Simulation summary

Within rev-vdW-DF2, NH2NH on acac-precovered Ir(211) (1.6 acac/nm²) (1.82 nm² cell, acac: acetylacetonate) (remark: the layer rearranges into a higher form than its reference, and a lower one may exist; the layer has a lower arrangement that the search missed; the search may have missed a lower arrangement of the layer) is found to have a closest N(ads)–Ir(surf) contact of 1.99 angstrom, a longest intra-adsorbate N-H bond length of 1.05 angstrom and a d_N–N of the adsorbed species of 1.45 angstrom.